Calculated properties

tricarbonyl(1,3-cyclohexadiene)ruthenium adsorbed on Co(0001), with a full layer of H in fcc hollows (coverage 1.19 per nm², intact) was studied in r2SCAN+rVV10, where its shortest non-bonded adsorbate H to surface Co distance equals 2.95 Å.